First-principles data

| crystal | space group | method | PBEsol orbital moment on the atom with the largest magnetic moment [μ_B] |
|---|---|---|---|
| tetragonal AuFe | P4/mmm | PBEsol with spin-orbit coupling in second variation | 0.066 |